* CsRu2AsP [Cmcm]: hybrid DFT (HSE06) density of electronic states g(E) within roughly 0.4 eV on either side of the Fermi level 0.296 states/eV per atom, highest Γ-point phonon frequency of the simulation cell 447.8 cm-1, alloy formation enthalpy from the I4/mmm parent compounds CsRu2As2 and CsRu2P2 -12.71 meV per atom